DFT results

InB4N5 (No. 44); SCAN+rVV10; electron effective mass: 0.50 electron masses
Sr3AsIBr2 (No. 123); HSEsol; electron effective mass: 0.34 electron masses